Task: estimate the DFT-PBEsol result for InCu (R-3m) (at a pressure of 15 GPa).
Answer: cell volume per atom 15 Å^3/atom